According to r2SCAN meta-GGA, B segregated at the Σ5 (210)[001] symmetric tilt grain boundary in fcc Ir (ground-state solute position, one solute per 0.83 nm² of boundary) has a closest B-Ir separation at the solute atom of 2.09 Å, a Bader charge of solute B of 0.35 e and a Voronoi cell volume of the B solute of 10.5 Å³.
According to r2SCAN meta-GGA, B segregated to the Ir(111)/Ru(0001) coherent interface (energetically preferred site, coverage of one solute per 0.77 nm², surface cells matched 1:1, misorientation 0°, Ru in-plane strains 0.5% and 0.5%) (remark: an idealized interface, with no sites tried inside the Ru) has a closest B-Ir separation at the solute atom of 2.06 Å, a Bader charge of solute B of 0.36 e and a Voronoi cell volume of the B solute of 8.7 Å³.
According to r2SCAN meta-GGA, B at the coincidence interface of Ir(111) with Ti-terminated TiN(111) (most stable site, one solute atom per 1.02 nm², matched at 16:13 surface cells, rotated by 13.9°, TiN strained by 0.8% and 0.8%) (remark: an idealized interface, with no sites tried inside the TiN) has a closest B-Ir separation at the solute atom of 2.00 Å, a closest B-Ti separation at the solute atom of 2.22 Å, a Bader charge of solute B of -0.12 e, a Hirshfeld magnetic moment of the B solute of 0.00 Bohr magnetons and a Voronoi cell volume of the B solute of 10.0 Å³.